Relaxed structures from a DFT study of interstitial H next to interstitial H in BeO (P63mc)

They can include metastable forms, forms that only their symmetry keeps from distorting, and reference structures, such as a clean host or a free molecule. Many lattices were held, and may come from another functional. Learned potentials proposed many of the starting structures, and made any amorphous part.

A supercell with the defect (52 Be, 2 H and 52 O atoms), relaxed in r2SCAN:
106
Lattice="2.6907 -9.321 0 -9.4176 2.3303 0 0 -4.6605 -8.7411" pbc="T T T"
Be -0.003 -12.424 -8.739
Be -6.724 -10.095 -8.738
Be -4.04 -10.102 -8.737
Be 1.347 -10.1 -8.738
Be -2.697 -7.771 -8.738
Be 0.006 -7.772 -8.737
Be -6.721 -5.437 -8.735
Be -4.039 -5.432 -8.735
Be -8.067 -3.107 -8.734
O -0.004 -12.428 -7.096
O -6.722 -10.099 -7.095
O -4.04 -10.099 -7.089
O -1.361 -10.092 -7.106
O 1.346 -10.097 -7.095
O -5.368 -7.757 -7.105
O -2.691 -7.768 -7.092
O 0.003 -7.773 -7.09
O -1.344 -5.454 -7.107
O -6.723 -5.436 -7.087
O -4.034 -5.432 -7.089
O -8.071 -3.109 -7.087
O -5.383 -3.106 -7.09
Be -2.696 -10.874 -6.557
Be -0.017 -10.865 -6.577
Be -6.709 -8.535 -6.576
Be -4.034 -8.544 -6.559
Be -1.348 -8.543 -6.559
Be 1.348 -8.546 -6.56
Be -5.377 -6.211 -6.556
Be -2.691 -6.217 -6.559
Be 0.001 -6.22 -6.558
Be -6.726 -3.884 -6.553
Be -4.037 -3.881 -6.56
Be -1.346 -3.902 -6.579
Be -8.073 -1.555 -6.558
O -0.069 -10.833 -4.962
O -6.656 -8.504 -4.961
O -1.347 -3.964 -4.964
O -4.024 -8.546 -4.906
O -1.351 -8.533 -4.907
O 1.349 -8.534 -4.905
O -5.374 -6.202 -4.905
O -2.698 -6.224 -4.907
O 0.006 -6.226 -4.906
O -6.727 -3.883 -4.903
O -4.047 -3.885 -4.905
O -8.066 -1.561 -4.904
O -5.395 -1.553 -4.906
Be -1.366 -10.084 -4.384
Be 1.348 -10.058 -4.377
Be -5.359 -7.756 -4.383
Be -2.691 -7.768 -4.372
Be -0.002 -7.767 -4.369
Be -1.346 -5.462 -4.384
Be -6.72 -5.432 -4.367
Be -4.036 -5.439 -4.369
Be -8.071 -3.115 -4.367
Be -5.389 -3.103 -4.367
Be -2.726 -3.125 -4.378
Be 0.033 -3.128 -4.377
Be -6.725 -0.775 -4.368
H -1.346 -2.33 -4.174
H -1.344 -2.33 -3.472
O 1.347 -10.044 -2.673
O -5.375 -7.768 -2.72
O -2.691 -7.768 -2.719
O -0.002 -7.76 -2.717
O -6.722 -5.431 -2.716
O -4.041 -5.444 -2.718
O -1.348 -5.442 -2.721
O -8.068 -3.114 -2.716
O -5.388 -3.107 -2.716
O -2.738 -3.134 -2.675
O 0.047 -3.136 -2.674
O -6.719 -0.778 -2.716
O -4.039 -0.772 -2.722
Be -4.031 -8.547 -2.184
Be -1.346 -8.54 -2.185
Be 1.346 -8.517 -2.164
Be -5.382 -6.216 -2.184
Be -2.696 -6.218 -2.186
Be -0.001 -6.213 -2.184
Be -6.726 -3.884 -2.182
Be -4.059 -3.899 -2.165
Be -1.347 -3.915 -2.155
Be -8.048 -1.568 -2.164
Be -5.38 -1.553 -2.185
Be -2.718 -1.538 -2.155
Be 0.029 -1.54 -2.154
O -1.347 -8.542 -0.535
O 1.345 -8.534 -0.521
O -5.383 -6.218 -0.533
O -2.695 -6.215 -0.537
O -0.003 -6.21 -0.534
O -6.726 -3.883 -0.533
O -4.045 -3.892 -0.523
O -1.346 -3.885 -0.526
O -8.061 -1.558 -0.52
O -5.378 -1.55 -0.535
O -2.697 -1.552 -0.526
O 0.006 -1.554 -0.525
O -6.726 0.776 -0.532
Be -2.692 -7.767 0
Be -1.352 -5.439 0
Be -5.38 -3.103 -0.001
Be -1.345 -0.776 -0.002

A supercell with the defect (52 Be, 2 H and 52 O atoms), relaxed in HSE06:
106
Lattice="2.6907 -9.321 0 -9.4176 2.3303 0 0 -4.6605 -8.7411" pbc="T T T"
Be -0.003 -12.424 -8.739
Be -6.724 -10.096 -8.738
Be -4.04 -10.102 -8.737
Be 1.347 -10.1 -8.738
Be -2.697 -7.771 -8.738
Be 0.006 -7.772 -8.737
Be -6.721 -5.437 -8.735
Be -4.039 -5.432 -8.735
Be -8.068 -3.107 -8.734
O -0.004 -12.427 -7.096
O -6.722 -10.099 -7.095
O -4.04 -10.099 -7.089
O -1.36 -10.092 -7.106
O 1.347 -10.097 -7.095
O -5.368 -7.757 -7.105
O -2.691 -7.768 -7.092
O 0.003 -7.772 -7.09
O -1.344 -5.453 -7.107
O -6.723 -5.436 -7.087
O -4.034 -5.432 -7.089
O -8.071 -3.109 -7.087
O -5.383 -3.106 -7.09
Be -2.696 -10.874 -6.557
Be -0.016 -10.865 -6.577
Be -6.71 -8.535 -6.577
Be -4.034 -8.544 -6.559
Be -1.348 -8.543 -6.559
Be 1.348 -8.546 -6.56
Be -5.377 -6.211 -6.556
Be -2.691 -6.217 -6.559
Be 0.001 -6.22 -6.558
Be -6.726 -3.884 -6.553
Be -4.037 -3.881 -6.559
Be -1.346 -3.902 -6.58
Be -8.073 -1.555 -6.558
O -0.067 -10.834 -4.961
O -6.658 -8.505 -4.96
O -1.348 -3.962 -4.962
O -4.025 -8.546 -4.906
O -1.35 -8.533 -4.907
O 1.349 -8.534 -4.905
O -5.374 -6.203 -4.905
O -2.698 -6.224 -4.907
O 0.006 -6.226 -4.906
O -6.727 -3.883 -4.903
O -4.047 -3.886 -4.905
O -8.066 -1.561 -4.904
O -5.395 -1.553 -4.906
Be -1.367 -10.084 -4.383
Be 1.348 -10.061 -4.376
Be -5.359 -7.756 -4.382
Be -2.691 -7.768 -4.371
Be -0.001 -7.767 -4.369
Be -1.346 -5.462 -4.384
Be -6.72 -5.432 -4.368
Be -4.036 -5.438 -4.369
Be -8.071 -3.115 -4.367
Be -5.389 -3.104 -4.367
Be -2.724 -3.124 -4.377
Be 0.031 -3.127 -4.377
Be -6.726 -0.776 -4.368
H -1.345 -2.331 -4.178
H -1.345 -2.33 -3.47
O 1.347 -10.046 -2.674
O -5.375 -7.767 -2.72
O -2.691 -7.768 -2.719
O -0.002 -7.76 -2.717
O -6.723 -5.431 -2.716
O -4.041 -5.444 -2.718
O -1.348 -5.442 -2.721
O -8.068 -3.113 -2.716
O -5.388 -3.106 -2.716
O -2.736 -3.132 -2.676
O 0.046 -3.134 -2.674
O -6.719 -0.778 -2.716
O -4.039 -0.772 -2.722
Be -4.032 -8.546 -2.184
Be -1.346 -8.54 -2.185
Be 1.346 -8.517 -2.164
Be -5.382 -6.216 -2.184
Be -2.696 -6.218 -2.186
Be -0.001 -6.213 -2.184
Be -6.726 -3.884 -2.182
Be -4.059 -3.899 -2.165
Be -1.347 -3.914 -2.156
Be -8.048 -1.568 -2.164
Be -5.38 -1.552 -2.185
Be -2.717 -1.538 -2.156
Be 0.028 -1.541 -2.155
O -1.347 -8.542 -0.535
O 1.345 -8.534 -0.521
O -5.383 -6.218 -0.533
O -2.695 -6.215 -0.537
O -0.003 -6.21 -0.535
O -6.726 -3.883 -0.533
O -4.044 -3.892 -0.524
O -1.346 -3.885 -0.526
O -8.061 -1.558 -0.52
O -5.378 -1.55 -0.535
O -2.697 -1.552 -0.526
O 0.006 -1.554 -0.525
O -6.726 0.776 -0.532
Be -2.692 -7.767 0
Be -1.352 -5.439 -0.001
Be -5.38 -3.103 -0.001
Be -1.345 -0.776 -0.002

A supercell with the defect (52 Be, 2 H and 52 O atoms), relaxed in PBEsol:
106
Lattice="2.6907 -9.321 0 -9.4176 2.3303 0 0 -4.6605 -8.7411" pbc="T T T"
Be -0.004 -12.423 -8.739
Be -6.724 -10.096 -8.738
Be -4.04 -10.102 -8.736
Be 1.347 -10.1 -8.738
Be -2.697 -7.77 -8.738
Be 0.006 -7.772 -8.737
Be -6.721 -5.437 -8.734
Be -4.039 -5.432 -8.735
Be -8.068 -3.107 -8.733
O -0.004 -12.427 -7.097
O -6.722 -10.099 -7.095
O -4.04 -10.099 -7.089
O -1.361 -10.091 -7.107
O 1.347 -10.097 -7.095
O -5.368 -7.756 -7.106
O -2.691 -7.768 -7.092
O 0.003 -7.772 -7.09
O -1.344 -5.454 -7.108
O -6.723 -5.436 -7.087
O -4.034 -5.432 -7.089
O -8.071 -3.109 -7.087
O -5.383 -3.106 -7.091
Be -2.696 -10.874 -6.557
Be -0.016 -10.865 -6.579
Be -6.71 -8.535 -6.578
Be -4.035 -8.544 -6.558
Be -1.348 -8.543 -6.559
Be 1.348 -8.546 -6.559
Be -5.377 -6.211 -6.555
Be -2.691 -6.217 -6.559
Be 0.001 -6.22 -6.558
Be -6.726 -3.884 -6.553
Be -4.037 -3.881 -6.558
Be -1.346 -3.902 -6.581
Be -8.073 -1.555 -6.556
O -0.068 -10.833 -4.962
O -6.657 -8.505 -4.961
O -1.348 -3.963 -4.963
O -4.024 -8.546 -4.907
O -1.35 -8.533 -4.907
O 1.349 -8.534 -4.905
O -5.374 -6.203 -4.905
O -2.698 -6.224 -4.907
O 0.006 -6.226 -4.906
O -6.727 -3.883 -4.904
O -4.047 -3.885 -4.905
O -8.066 -1.561 -4.904
O -5.395 -1.553 -4.906
Be -1.368 -10.083 -4.382
Be 1.348 -10.064 -4.376
Be -5.357 -7.755 -4.381
Be -2.691 -7.768 -4.371
Be -0.001 -7.768 -4.369
Be -1.346 -5.464 -4.383
Be -6.721 -5.432 -4.368
Be -4.035 -5.437 -4.369
Be -8.071 -3.115 -4.367
Be -5.389 -3.104 -4.367
Be -2.721 -3.122 -4.377
Be 0.028 -3.125 -4.376
Be -6.727 -0.776 -4.368
H -1.345 -2.331 -4.185
H -1.344 -2.331 -3.456
O 1.347 -10.045 -2.673
O -5.375 -7.768 -2.721
O -2.69 -7.768 -2.719
O -0.002 -7.76 -2.717
O -6.722 -5.432 -2.716
O -4.041 -5.444 -2.718
O -1.348 -5.442 -2.722
O -8.068 -3.113 -2.716
O -5.388 -3.106 -2.716
O -2.737 -3.133 -2.675
O 0.047 -3.135 -2.674
O -6.719 -0.778 -2.717
O -4.039 -0.772 -2.723
Be -4.032 -8.547 -2.183
Be -1.346 -8.54 -2.185
Be 1.346 -8.514 -2.163
Be -5.382 -6.217 -2.184
Be -2.696 -6.218 -2.186
Be -0.001 -6.212 -2.184
Be -6.726 -3.884 -2.182
Be -4.062 -3.9 -2.164
Be -1.347 -3.912 -2.158
Be -8.045 -1.569 -2.163
Be -5.379 -1.552 -2.184
Be -2.717 -1.539 -2.157
Be 0.027 -1.541 -2.156
O -1.347 -8.542 -0.536
O 1.345 -8.534 -0.521
O -5.383 -6.218 -0.534
O -2.696 -6.215 -0.538
O -0.003 -6.21 -0.535
O -6.726 -3.883 -0.533
O -4.045 -3.892 -0.523
O -1.347 -3.885 -0.527
O -8.061 -1.558 -0.52
O -5.378 -1.55 -0.536
O -2.697 -1.552 -0.527
O 0.006 -1.555 -0.525
O -6.727 0.776 -0.533
Be -2.692 -7.767 0
Be -1.353 -5.439 -0.001
Be -5.38 -3.103 -0.001
Be -1.345 -0.777 -0.003

A supercell with the defect (52 Be, 2 H and 52 O atoms), relaxed in RPBE:
106
Lattice="2.6907 -9.321 0 -9.4176 2.3303 0 0 -4.6605 -8.7411" pbc="T T T"
Be -0.004 -12.423 -8.739
Be -6.724 -10.096 -8.738
Be -4.04 -10.102 -8.736
Be 1.347 -10.1 -8.738
Be -2.697 -7.77 -8.738
Be 0.006 -7.772 -8.737
Be -6.721 -5.437 -8.735
Be -4.038 -5.432 -8.735
Be -8.068 -3.107 -8.734
O -0.004 -12.427 -7.096
O -6.723 -10.099 -7.095
O -4.04 -10.099 -7.089
O -1.361 -10.091 -7.106
O 1.347 -10.098 -7.095
O -5.368 -7.756 -7.105
O -2.691 -7.768 -7.092
O 0.003 -7.772 -7.09
O -1.344 -5.453 -7.107
O -6.723 -5.436 -7.087
O -4.034 -5.432 -7.089
O -8.071 -3.109 -7.087
O -5.383 -3.106 -7.091
Be -2.696 -10.874 -6.557
Be -0.016 -10.865 -6.579
Be -6.71 -8.535 -6.578
Be -4.035 -8.544 -6.558
Be -1.348 -8.543 -6.559
Be 1.348 -8.546 -6.559
Be -5.377 -6.211 -6.556
Be -2.691 -6.217 -6.559
Be 0.001 -6.22 -6.558
Be -6.726 -3.884 -6.553
Be -4.037 -3.881 -6.559
Be -1.346 -3.901 -6.581
Be -8.074 -1.555 -6.557
O -0.067 -10.834 -4.961
O -6.658 -8.506 -4.96
O -1.348 -3.962 -4.962
O -4.024 -8.546 -4.906
O -1.35 -8.533 -4.907
O 1.349 -8.535 -4.905
O -5.374 -6.203 -4.905
O -2.698 -6.224 -4.907
O 0.006 -6.226 -4.906
O -6.727 -3.883 -4.904
O -4.047 -3.885 -4.905
O -8.066 -1.561 -4.904
O -5.395 -1.553 -4.906
Be -1.368 -10.084 -4.382
Be 1.348 -10.064 -4.376
Be -5.358 -7.755 -4.381
Be -2.691 -7.768 -4.371
Be -0.001 -7.768 -4.369
Be -1.346 -5.463 -4.382
Be -6.721 -5.432 -4.368
Be -4.035 -5.437 -4.369
Be -8.071 -3.115 -4.368
Be -5.389 -3.104 -4.367
Be -2.721 -3.122 -4.377
Be 0.028 -3.125 -4.377
Be -6.727 -0.776 -4.368
H -1.345 -2.331 -4.175
H -1.344 -2.331 -3.462
O 1.347 -10.044 -2.673
O -5.375 -7.768 -2.721
O -2.691 -7.768 -2.719
O -0.002 -7.76 -2.717
O -6.722 -5.431 -2.716
O -4.041 -5.444 -2.718
O -1.348 -5.442 -2.722
O -8.068 -3.113 -2.716
O -5.388 -3.106 -2.716
O -2.738 -3.133 -2.675
O 0.047 -3.136 -2.674
O -6.718 -0.778 -2.717
O -4.038 -0.772 -2.723
Be -4.032 -8.547 -2.183
Be -1.346 -8.54 -2.185
Be 1.346 -8.514 -2.164
Be -5.383 -6.217 -2.184
Be -2.696 -6.217 -2.186
Be -0.001 -6.212 -2.185
Be -6.726 -3.884 -2.182
Be -4.062 -3.9 -2.164
Be -1.347 -3.911 -2.158
Be -8.045 -1.569 -2.163
Be -5.379 -1.553 -2.185
Be -2.716 -1.539 -2.158
Be 0.027 -1.542 -2.157
O -1.347 -8.542 -0.536
O 1.345 -8.534 -0.521
O -5.383 -6.218 -0.534
O -2.696 -6.215 -0.537
O -0.003 -6.21 -0.535
O -6.726 -3.883 -0.533
O -4.045 -3.892 -0.523
O -1.346 -3.884 -0.527
O -8.061 -1.558 -0.52
O -5.378 -1.55 -0.536
O -2.696 -1.552 -0.527
O 0.006 -1.555 -0.525
O -6.727 0.776 -0.533
Be -2.692 -7.767 0
Be -1.353 -5.438 -0.002
Be -5.38 -3.103 -0.001
Be -1.345 -0.777 -0.003
